According to PBEsol+DMFT, Ti<sub>4</sub>CrFe<sub>3</sub> (No. 123) has a calculated band gap E<sub>g</sub> of 0.00 eV.

At the HSE level, BaTa4O6 (P4/mmm) shows a calculated band gap E<sub>g</sub> of 0.00 eV.

According to rMS-RPBEl, TaPb<sub>2</sub> (No. 70) has a calculated band gap E<sub>g</sub> of 0.00 eV.

According to PBEsol+SOC, TaRhCoPt (No. 47) (-0.5% uniaxial strain along [001]) has a calculated band gap E<sub>g</sub> of 0.00 eV.

According to HSE, Mn<sub>3</sub>Se<sub>4</sub> (No. 176) (no spin) has a calculated band gap E<sub>g</sub> of 0.00 eV.

At the HSE06@PBE level, CdZnS2 (P-4m2) (-1.6% biaxial strain in the (110) plane) shows a calculated band gap E<sub>g</sub> of 2.49 eV.

At the r²SCAN level, Mn2Co21B6 (Fm-3m) (-0.75% biaxial strain in the (001) plane) shows a calculated band gap E<sub>g</sub> of 0.00 eV.

At the r²SCAN level, NaBiTi<sub>2</sub>O<sub>6</sub> (No. 146) (-2.4% biaxial strain in the (0001) plane) shows a calculated band gap E<sub>g</sub> of 2.94 eV. In the lab, unstrained Na0.5Bi0.5TiO3 (alloy, R3c) shows an optical gap of 3.03 eV (ceramic, direct-gap Tauc plot, UV-visible Tauc plot).

According to HSE, CrAl<sub>3</sub> (No. 139) (-2% uniaxial strain along [001]) (remark: not the ground state) has a calculated band gap E<sub>g</sub> of 0.00 eV.

According to HSE, CuZnHgBSe4 (I-4) has a calculated band gap E<sub>g</sub> of 1.32 eV.

At the HSE level, CsRbK2Ca4P4 (I4mm) shows a calculated band gap E<sub>g</sub> of 2.21 eV.

According to GGA-PBEsol, FeCo<sub>3</sub>B<sub>4</sub> (No. 6) (-2.25% uniaxial strain along [010]) has a calculated band gap E<sub>g</sub> of 0.00 eV.

According to r²SCAN, MgGaAlSe<sub>2</sub>TeS (No. 1) (P1 order with 50% unlike pairs) has a calculated band gap E<sub>g</sub> of 2.16 eV.

At the HSEsol level, Sc5In2N7 (C2/m) (C2/m order with 38% unlike pairs) shows a calculated band gap E<sub>g</sub> of 1.86 eV.

At the HSE level, BaAu<sub>2</sub>P<sub>4</sub> (No. 70) (at 2 GPa) shows a calculated band gap E<sub>g</sub> of 0.71 eV.

At the HSE level, FeNO4 (C2) shows a calculated band gap E<sub>g</sub> of 3.47 eV.